Computed values

chalcopyrite cadmium silicon diarsenide was studied in PET-OMat-S (machine-learned potential), where its formation energy per atom equals -0.11 eV atom⁻¹. Measurements on CdSiAs2 (I-42d) find a formation enthalpy of -74.5 kJ/mol.
Within r2SCANh, Fr2Ga2Sb2O (space group C2/m) is found to have an average volume per atom of 31.9 Å^3/atom.